DFT results

LaY3Ag2 (space group P4/mmm), +3.6% uniaxial strain along [110] by hybrid DFT (HSE06) -> calculated bandgap energy 0.00 eV